[GGA-PBEsol] SrFe2P2 [I4/mmm, No. 139]: Debye temperature from elastic constants = 450.2 K
[HSE06] In2BAlAs4 [R3m, No. 160]: calculated electronic band gap = 0.00 eV
[GGA-PBEsol] Y2VPO8 [I-4m2, No. 119] (remark: without LO-TO splitting): maximum zone-center phonon frequency (no LO-TO splitting) = 1011 cm^-1
[HSE06] Sn4PbSeTe4 [Cm, No. 8]: calculated electronic band gap = 0.42 eV
[r²SCAN] In3GaAl2P6 [P-4m2, No. 115] (remark: doubtful): effective mass of electrons = 0.18 m₀
[HSE06] Rb2LiSb [F-43m, No. 216]: average volume per atom = 34.3 Å³ per atom
[PET-OMAD-S (machine-learned potential)] NiPd3Si8 [Pm-3m]: incompressibility = 134 GPa
[r²SCAN+D4] SrBi2O6 [P-31m, No. 162]: formation energy = -1.54 eV atom⁻¹